Calculated properties

DFT-PBEsol predicts that the F interstitial at the (211) twin boundary of C11b-type WSi₂ (1 solute atom per 0.85 nm²) (remark: not checked against measurements) has an energy of the solute at its most stable segregation site minus that at an interstitial site in bulk WSi₂ of -3.08 eV.